Computed values

[LDA] Hg2Cd2S3Se (space group P3m1): calculated Eg = 0.0 eV
[HSE06] Fr2NbSeI4Cl (space group I4mm): calculated Eg = 1.7 eV
[HISS] LiScSTe (space group P3m1): calculated Eg = 2.2 eV
[HSE06] YLuV2Se8 (space group I-4), +1.5% biaxial strain in the (001) plane, other dimensions held: calculated Eg = 0.9 eV
[HISS] CaAuZn2Si (space group I4mm), -1.2% uniaxial strain along [100]: calculated Eg = 0.0 eV
[HISS] GeSn9 (space group R3m), +3% biaxial strain in the (0001) plane, other dimensions held: calculated Eg = 0.0 eV
[TM] ScIr2In (space group Fm-3m): calculated Eg = 0.0 eV
[mBEEF] SrCaGaSbO6 (space group I-4): calculated Eg = 2.3 eV
[HSE06] Mn4ZnAl (space group Cmmm): calculated Eg = 0.0 eV
[DD-RSH-CAM] Be2Mg2STe3 (space group P-4m2): calculated Eg = 3.1 eV
[HSE06+D3(BJ)] TaZr2Se6 (space group P-3m1): calculated Eg = 0.0 eV
[HISS] NaCaLaH6 (space group P3): calculated Eg = 4.7 eV